Crystal, Space group, System, Functional, Remark, Substitution energy [eV]
Sn3Ge13, Cm, "substitutional Si impurity at the Sn site (site 3 of 3), 1 of 6 replaced", PET-MAD-S 1.6 (machine-learned potential), -, -0.03
wadsleyite (Mg2SiO4), -, "substitutional B impurity at the Si site, 1 of 4 replaced", HSE06, -, 4.81
Li5CuO4, C2/m, "Cd substituting for Cu, 1 in 7", r2SCAN+D4, -, 0.79
GaAlAsSb, P3m1, "Bi substituting for Sb (next to 4 Ga), 1 in 9", AM05, doubtful: it includes the strain energy of another functional's geometry, 0.49
Ge, P-3m1, "substitutional Rh dopant, 1 of 36 replaced", PET-OMat-S (machine-learned potential), -, 0.77
Ti6Ir7Al16, Fm-3m, "substitutional Zn impurity at the Al site (13-fold site), 1 of 16 replaced", r2SCAN, -, 1.13
Hf2TiGeO8, Pmmm, "Zr substituting for Ti, 1 in 4", AM05, doubtful: it includes the strain energy of another functional's geometry, -0.94
CsAlCl4, Pnma, "substitutional Te impurity at the Cl site (site 1 of 3), 1 of 32 replaced", r2SCAN+D3(BJ)-ATM, -, 3.54
Zn2MnPN4, Fmm2, "substitutional In impurity at the Zn site, 1 of 8 replaced", SOGGA, doubtful: it includes the strain energy of another functional's geometry, 0.74
MnTe2, Cmcm, "substitutional Al impurity at the Mn site, 1 of 8 replaced", optB88-vdW, doubtful: it includes the strain energy of another functional's geometry, 0.03
TaMnCoGa, F-43m, "substitutional Fe impurity at the Co site, 1 of 8 replaced", PBEsol, -, 0.06
Ba2LuTaO6, Fm-3m, "substitutional W impurity at the Ta site, 1 of 4 replaced", r2SCAN, -, 3.75